wurtzite aluminium arsenide (10-10) (P63mc), 6.9 Å thick film; DFT-PBE; valence band maximum below the vacuum level 5.3 eV [measured: AlAs (F-43m): ionisation energy 6 eV]